At the r2SCAN+rVV10 level, one Cs atom on free-standing monolayer 1T-ZrS2 with one S vacancy in the upper face (where it lands from below) (remark: this method missed its lab check) shows an out-of-plane position relative to the sheet centre plane of -4.04 Å.